- NaMgAs [P4/nmm, No. 129]: PET-MAD-S 1.6 (machine-learned potential) mean lattice thermal conductivity at 300 K 2.282 W/(m K), lattice thermal conductivity across the c axis at 300 K 2.759 W/(m K), lattice thermal conductivity along the c axis at 300 K 1.328 W/(m K), mean lattice thermal conductivity at 300 K with a single isotope of each element 2.333 W/(m K)